First-principles data

- monoclinic sodium tetrachlorobismuthate (No. 15): r²SCAN+rVV10 shifted to the HSE06 gap refractive index for 589 nm light polarised parallel to the a-axis 1.92, refractive index for 589 nm light polarised parallel to the b-axis 1.94, RI (λ = 589 nm, ⊥ ab plane) 1.95
- monoclinic LiSr2Be(B2O5)(BO3) (No. 14): r²SCAN shifted to the HSE06 gap principal index of refraction at λ = 589 nm with vibration direction 34° from c 1.62, refractive index for 589 nm light polarised parallel to the b-axis 1.63, refractive index for 589 nm light polarised at an angle of 18° to the a-axis 1.66